DFT results

DFT-r2SCAN predicts that orthorhombic Au5As [Amm2, orthorhombic] has a spectral extent of optical hyperbolicity of 0.00 eV and a mean interband ε″ (800–2500 nm) of 55.
DFT-r2SCAN predicts that PdPtAu2 [R3m] has a spectral extent of optical hyperbolicity of 0.00 eV and a mean interband ε″ (800–2500 nm) of 36.
DFT-r2SCAN gives La4AuAl3 [P4/mmm] a spectral extent of optical hyperbolicity of 0.00 eV and a mean interband ε″ (800–2500 nm) of 36.
DFT-r2SCAN gives triclinic V2W2Mo5 [P-1, triclinic] a spectral extent of optical hyperbolicity of 0.00 eV and a mean interband ε″ (800–2500 nm) of 38.
DFT-r2SCAN predicts that orthorhombic Pt6Zn5Ge [Immm, orthorhombic] has a spectral extent of optical hyperbolicity of 0.00 eV and a mean interband ε″ (800–2500 nm) of 23.
DFT-r2SCAN predicts that orthorhombic La3Tl5 [Cmcm, orthorhombic] has a spectral extent of optical hyperbolicity of 0.00 eV and a mean interband ε″ (800–2500 nm) of 39.
DFT-r2SCAN gives tetragonal BaAuSnGe2 [I4mm, tetragonal] a spectral extent of optical hyperbolicity of 0.00 eV and a mean interband ε″ (800–2500 nm) of 31.
r2SCAN+rVV10 predicts that orthorhombic BaSrZn3 [Cmcm, orthorhombic] has a spectral extent of optical hyperbolicity of 0.00 eV and a mean interband ε″ (800–2500 nm) of 35.
DFT-r2SCAN predicts that Ca2Pd3Sn [R-3m] has a spectral extent of optical hyperbolicity of 0.00 eV and a mean interband ε″ (800–2500 nm) of 43.
DFT-r2SCAN gives orthorhombic Ni3AsSe [Pmc21, orthorhombic] a spectral extent of optical hyperbolicity of 0.00 eV and a mean interband ε″ (800–2500 nm) of 38.
DFT-r2SCAN predicts that Mg3Ni2In4 [C2/m] has a spectral extent of optical hyperbolicity of 0.00 eV and a mean interband ε″ (800–2500 nm) of 47.
DFT-r2SCAN gives Ag2CuGeS4 [I-4] a spectral extent of optical hyperbolicity of 0.00 eV and a mean interband ε″ (800–2500 nm) of 5.4.
DFT-r2SCAN gives rhombohedral Ca2Ag12Ga5 [R-3m, rhombohedral] a spectral extent of optical hyperbolicity of 0.00 eV and a mean interband ε″ (800–2500 nm) of 71.
DFT-r2SCAN gives tetragonal Cu8Sb [I4/mmm, tetragonal] a spectral extent of optical hyperbolicity of 0.00 eV and a mean interband ε″ (800–2500 nm) of 43.
DFT-r2SCAN predicts that orthorhombic ScZr5Rh6 [Cmmm, orthorhombic] has a spectral extent of optical hyperbolicity of 0.00 eV and a mean interband ε″ (800–2500 nm) of 22.
DFT-r2SCAN gives hexagonal LaYNi4Sn2 [P-6m2, hexagonal] a spectral extent of optical hyperbolicity of 0.00 eV and a mean interband ε″ (800–2500 nm) of 18.
DFT-r2SCAN predicts that tetragonal Sr2Pd3AgIn4 [P-4m2, tetragonal] has a spectral extent of optical hyperbolicity of 0.00 eV and a mean interband ε″ (800–2500 nm) of 37.
DFT-r2SCAN gives hexagonal Ti6Sn2Si [P-62m, hexagonal] a spectral extent of optical hyperbolicity of 0.00 eV and a mean interband ε″ (800–2500 nm) of 40.
DFT-r2SCAN gives tetragonal ScMgRuPd [P4mm, tetragonal] a spectral extent of optical hyperbolicity of 0.00 eV and a mean interband ε″ (800–2500 nm) of 36.
DFT-r2SCAN gives tetragonal SrRuCuGe2 [I-4m2, tetragonal] a spectral extent of optical hyperbolicity of 0.00 eV and a mean interband ε″ (800–2500 nm) of 22.
DFT-r2SCAN gives La3Pt4Si2 [C2/m] a spectral extent of optical hyperbolicity of 0.00 eV and a mean interband ε″ (800–2500 nm) of 41.
DFT-r2SCAN predicts that monoclinic YMg5Pd6 [P2/m, monoclinic] has a spectral extent of optical hyperbolicity of 0.00 eV and a mean interband ε″ (800–2500 nm) of 29.
DFT-r2SCAN predicts that tetragonal NbPd4Al5 [P4/mmm, tetragonal] has a spectral extent of optical hyperbolicity of 0.00 eV and a mean interband ε″ (800–2500 nm) of 33.
DFT-r2SCAN predicts that orthorhombic Sr2CuAg4Al5 [Amm2, orthorhombic] has a spectral extent of optical hyperbolicity of 0.00 eV and a mean interband ε″ (800–2500 nm) of 36.
DFT-r2SCAN gives Ba2MgIn4Sn3 [P-4m2] a spectral extent of optical hyperbolicity of 0.12 eV and a mean interband ε″ (800–2500 nm) of 33.
DFT-r2SCAN gives tetragonal ZrCo2SiB [I4mm, tetragonal] a spectral extent of optical hyperbolicity of 0.00 eV and a mean interband ε″ (800–2500 nm) of 31.
DFT-r2SCAN predicts that tetragonal Zr2NbCu [P4/mmm, tetragonal] has a spectral extent of optical hyperbolicity of 0.00 eV and a mean interband ε″ (800–2500 nm) of 46.
r2SCAN+U gives La3NiAl2O9 [P-3m1] a spectral extent of optical hyperbolicity of 0.31 eV and a mean interband ε″ (800–2500 nm) of 2.6.
DFT-r2SCAN predicts that tetragonal NiCu2Zn [I-4m2, tetragonal] has a spectral extent of optical hyperbolicity of 0.00 eV and a mean interband ε″ (800–2500 nm) of 23.
DFT-r2SCAN predicts that hexagonal Mg5ZnGa2 [P63/mmc, hexagonal] has a spectral extent of optical hyperbolicity of 0.06 eV and a mean interband ε″ (800–2500 nm) of 34.
DFT-r2SCAN predicts that ScZrMnNi3 [R3m] has a spectral extent of optical hyperbolicity of 0.00 eV and a mean interband ε″ (800–2500 nm) of 46.
DFT-r2SCAN gives monoclinic La2Pd2Al3 [C2/m, monoclinic] a spectral extent of optical hyperbolicity of 0.00 eV and a mean interband ε″ (800–2500 nm) of 41.